First-principles data

MoFe2O4 in Imm2 by DFT (r2SCAN) -> net magnetic moment μ 0.00 μB per atom; vs measured: MoFe2O4 (inverse spinel, Fd-3m): saturation moment per atom = 0.0257 μB (0 K)
InMgSe2 in I-4 by r²SCAN+rVV10 -> net magnetic moment μ 0.00 μB per atom
CoFe2 in P-3m1 by DFT (r2SCAN) -> net magnetic moment μ 2.44 μB per atom
Ta2CuSe4 in Pmc21 by DFT (r2SCAN) -> net magnetic moment μ 0.00 μB per atom
KCaAs in P63/mmc by r²SCAN+rVV10 -> net magnetic moment μ 0.00 μB per atom
GaBe2PTe2 in P63mc by DFT (r2SCAN) -> net magnetic moment μ 0.00 μB per atom
CdPbTl2Se4 in C2 by r²SCAN+rVV10 -> net magnetic moment μ 0.00 μB per atom
MnK2I4 in I-42m by r²SCAN+U (remark: the magnetic order is undecided) -> net magnetic moment μ 0.71 μB per atom
NiFeAs4 in P2/m by DFT (r2SCAN) -> net magnetic moment μ 0.00 μB per atom
GdMnC2 in Amm2 by DFT (r2SCAN) -> net magnetic moment μ 1.17 μB per atom
LaCaOCl3 in Cmmm by r²SCAN+rVV10 -> net magnetic moment μ 0.00 μB per atom
BaCs2P2O7 in R-3m by hybrid DFT (HSE06) -> net magnetic moment μ 0.00 μB per atom
Cs2UOCl4 in P4/mmm by DFT (r2SCAN) -> net magnetic moment μ 0.00 μB per atom
Sc3Mg4Ni2 in I4/mmm by DFT (PBE) -> net magnetic moment μ 0.00 μB per atom
Be3Co4P in P1 by DFT (r2SCAN) -> net magnetic moment μ 0.00 μB per atom
KCO in I4/mmm by DFT (r2SCAN) -> net magnetic moment μ 0.00 μB per atom
TiBe2La2O7 in P21 by DFT (r2SCAN) -> net magnetic moment μ 0.00 μB per atom
SnS2 in Fd-3m by DFT (r2SCAN) -> net magnetic moment μ 0.00 μB per atom
Mn3Ag2Cl8 in C2/m by r²SCAN+U+rVV10 (remark: the magnetic order is undecided) -> net magnetic moment μ 0.00 μB per atom
CrBa2KTe5 in P21/m by r²SCAN+rVV10 -> net magnetic moment μ 0.00 μB per atom
CuAu-ordered In0.5Al0.5As in P-4m2 by DFT (r2SCAN) -> net magnetic moment μ 0.00 μB per atom
Zr2CsSe6 in Immm by r²SCAN+rVV10 -> net magnetic moment μ 0.00 μB per atom
Ti3SBr7 in P3m1 by r²SCAN+rVV10 -> net magnetic moment μ 0.27 μB per atom
LuKF4 in Cmcm by DFT (r2SCAN) -> net magnetic moment μ 0.00 μB per atom